Simulation summary

hexagonal RhCo6Pt intermetallic (#187) by r2SCAN -> formation energy -0.07 eV/atom